DFT results

trigonal GeSn₂Se₂Te (space group P3m1); PET-OMAD-S (machine-learned potential); volume: 26.3 Å³/atom
cubic NbIrCu₄ (space group F4̄3m); GGA-PBEsol; Poisson's ratio (Hill average): 0.311; longitudinal speed of sound in a polycrystal: 5.484 km/s; transverse speed of sound in a polycrystal: 2.873 km/s; elastic Debye temperature: 412.6 K